Calculated properties

formula, symmetry, case, functional, remark, result
corundum Al2O3, "R-3c, #167", "migration of the S_O–V_O pair, 2+ charge state", hybrid DFT (HSE06), -, migration barrier (in all three dimensions) 2.29 eV; top of the highest hop in which the guest moves 2.29 eV
monoclinic ZrO2, -, "Li_i diffusion, 1+ charge state", DFT (r2SCAN), this method missed its lab check, migration barrier (within the (1 0 0) plane) 1.11 eV